With DFT-HSE06, we obtain for wurtzite AlN with Mg on 8.33% of the cation sites and O on 8.33% of the anion sites (stress-free, one quasi-random Al44Mg4N44O4 cell, single domain) (remark: not checked against measurements) an elastic constant C11 of 379 GPa, an elastic constant C12 of 137 GPa, an elastic constant C13 of 110 GPa, an elastic constant C33 of 345 GPa and an elastic constant C44 of 115 GPa.
With HSE06 on r²SCAN+rVV10 geometries, we obtain for Pca2₁ ZrO2 with Ca on 3.12% and Ta on 6.25% of the cation sites (0 GPa, one Zr29Ta2CaO64 quasirandom supercell, spatially uniform +P to −P switching, cross-plane oxygen motion through Pbcm) a calculated band gap (at the transition state) of 5.21 eV.
With PBE0-D3(BJ)//ωB97X-D3(BJ), we obtain for cleavage of the TiCl3–Br bond in gas-phase TiCl3Br (remark: not checked against measurements) a bond dissociation energy at 0 K of 3.14 eV.
With RPBE//rev-vdW-DF2, we obtain for the ALD surface step H2* + F* → HF* + H* on Mo(110) with 7.1 nm⁻² of preadsorbed F (1.12 nm² of surface per periodic cell) (remark: not checked against measurements; the layer rearranges into a higher form than its reference, and a lower one may exist; an adsorbed state may be short-lived) a reaction energy (each species adsorbed separately) of 0.24 eV.
Calculations on a pair of neutral Hg and Bi atoms in vacuum (lowest-energy electronic solution found, vs. two non-interacting atoms) with scalar-relativistic CCSD(T) (remark: not checked against measurements) yield an interaction energy (0.9 Å apart) of 681.1 eV, an interaction energy (1 Å apart) of 432.8 eV and an interaction energy (1.1 Å apart) of 278.7 eV.
Calculations on one Y atom on free-standing monolayer 1H-MoS2 with O in place of both S atoms of one column with HSE06+rVV10 on r²SCAN+rVV10 geometries (remark: not checked against measurements) yield a barrier to pass through the sheet from where it lands of 3.53 eV.
With RPBE, we obtain for Mg at a substitutional site in nickel (remark: this method missed its lab check) an isotropic principal value of the elastic dipole (positive if it expands the crystal) of 5.5 eV.
Calculations on CoIn3 (space group P42/mnm, no. 136) (crystal structure from r2SCAN) with LAK + Boltzmann transport with a constant mean free path (remark: not checked against measurements) yield a transverse orbital magnetoresistance Δρ/ρ (averaged over three axes, with field times mean free path at 100 T nm) of 2.6 %, a transverse orbital magnetoresistance Δρ/ρ (averaged over three axes, with field times mean free path at 1000 T nm) of 80 %, a longitudinal orbital magnetoresistance Δρ/ρ (averaged over three axes, with field times mean free path at 100 T nm) of 1.9 % and a longitudinal orbital magnetoresistance Δρ/ρ (averaged over three axes, with field times mean free path at 1000 T nm) of 43 %.
Calculations on a Si dangling bond (backed by three Si, a model of the Pb1 centre) near the interface of SiO2 on Si(001) (model 4) (0.8 Å into the Si from interface 2, Fermi level at the VBM of Si, against H2 molecules) with DFT-HSE06 (remark: one site in one model; not checked against measurements) yield a formation energy from the H-passivated site (charge +1) of 1.14 eV, a formation energy from the H-passivated site (charge 0) of 1.08 eV and a formation energy from the H-passivated site (charge -1) of 2.10 eV.
With transition-state theory on ωB97M-V//r²SCAN+rVV10, we obtain for the reaction O-H* + Hf(NMe2)4 → O-Hf(NMe2)3* + HNMe2 (Hf(NMe2)4 = tetrakis(dimethylamido)hafnium) at a full inhibitor layer of bis(dimethylamino)dimethylsilane (bound by SiMe2(NMe2)2 + H* → SiC4H12N* + C2H7N; 0.7 per nm²) on methyl-functionalized amorphous SiO2 (model of SiOCH) with 2.8 Si-CH3/nm² and 1.4 OH/nm² (supercell area 1.45 nm², p_gas = 10 Pa) (remark: not checked against measurements; from a constrained structure, not a true saddle; one patch of a glass that a learned potential made; the slab may have a lower form; the top may be a constrained point on the way into the layer; with estimated vibrations) a Arrhenius activation energy of the reaction from the adsorbed state (250 °C) of 0.61 eV, a log10 of the rate constant of the reaction from the adsorbed state in s⁻¹ (250 °C) of 4.0, a log10 of the reverse rate constant in s⁻¹ (250 °C) of -2.9 and a log10 of the reaction probability per collision (250 °C) of -7.3.
Calculations on S substituting for Si at an extrinsic stacking fault (ESF) on (111) in elemental silicon (space group Fd-3m, no. 227) (q = 0, with respect to the same defect in the bulk) with r²SCAN (VASP) (remark: not checked against measurements) yield a site energy (1.2 Å from the fault's middle, in cubic stacking) of -0.089 eV, a site energy (2.0 Å from the fault's middle, in hexagonal stacking) of 0.053 eV, a site energy (4.3 Å from the fault's middle, in hexagonal stacking) of 0.041 eV, a site energy (5.1 Å from the fault's middle, in cubic stacking) of -0.112 eV and a site energy (13.8 Å from the fault's middle, in cubic stacking) of 0.007 eV.
With DFT-r2SCAN, we obtain for a pair of substitutional molybdenum (replacing aluminum) and interstitial oxygen atoms in copper dialuminide (space group I4/mcm, no. 140) (θ-phase supercell with 96 lattice sites) (remark: not checked against measurements; the interaction reaches far, so further shells and periodic images may matter; only an order of magnitude, with no vibrational entropy) a log10 of the equilibrium pairing constant (the pairs' concentration over the product of the lone atoms', all per host atom, in dilute solution at 100 °C) of 4.3 and a log10 of the equilibrium pairing constant (the pairs' concentration over the product of the lone atoms', all per host atom, in dilute solution at 400 °C) of 2.7.